Calculated properties

When Y2Au15In2 (R-3m) is calculated with r²SCAN, the ρλ figure of merit along the worst transport axis is 20.3 ×10⁻¹⁶ Ω m².
We ran r²SCAN on SrY2Mg3 (P4/mmm) and found that its Y 4d orbital occupancy per atom is 2.5 and its centroid of the occupied Y 4d PDOS (E_F = 0) is -1.03 eV.
When SnZnAg2 (P4/mmm) is calculated with r²SCAN, the ε′(633 nm) is -23 and the dielectric loss factor ε″ at 633 nm wavelength is 17.
We ran r²SCAN shifted to the HSE06 gap on PdV2O6 (C2/c) and found that its refractive index at 589 nm normal to the ab plane is 2.26, its refractive index along the b axis at 589 nm is 2.67 and its a-axis refractive index at 589 nm is 2.80.